Q: What does PBE0@PBE give for ordered AlAs0.75P0.25 (#215)?
A: The calculated energy gap is 2.65 eV.

Q: What does r²SCAN0 give for ordered ScAl0.25Ga0.75O3 (#146)?
A: The calculated energy gap is 7.06 eV.

Task: estimate the DFT-LDA result for the (11-20) surface of AuInTe2 (P3m1) (9.1 Å film).
Answer: calculated energy gap 0.84 eV

In the lab, BP (F-43m) shows a band gap of 2.0 eV (298 K).
Q: What does PBE+D3(BJ) give for zinc-blende boron phosphide (#216)?
A: The calculated energy gap is 1.21 eV.